hexagonal Ta4InGeN2 (P-6m2, no. 187), on the lattice of V4InGeN2 by GGA-PBEsol -> bulk resistivity at room temperature 31.0 μΩ-cm
orthorhombic Ni4AuCuSn2 (Amm2, no. 38) by GGA-PBEsol -> bulk resistivity at room temperature 13.8 μΩ-cm
orthorhombic NbRuMo4 (Cmmm, no. 65) by GGA-PBEsol -> bulk resistivity at room temperature 21.7 μΩ-cm
trigonal Ta2TiV2N5 (P3m1, no. 156) by GGA-PBEsol -> bulk resistivity at room temperature 32.1 μΩ-cm
HfTaTiSi6 (P2) by r²SCAN -> bulk resistivity at room temperature 13.3 μΩ-cm
hexagonal CaGa2 (P63/mmc, no. 194) by GGA-PBEsol -> bulk resistivity at room temperature 24.7 μΩ-cm
orthorhombic WRu2Ag (Cmcm, no. 63) by GGA-PBEsol -> bulk resistivity at room temperature 62.5 μΩ-cm
tetragonal BaPdAlSi2 (I-4m2, no. 119), on the lattice of CaPdAlSi2 by GGA-PBEsol -> bulk resistivity at room temperature 14.6 μΩ-cm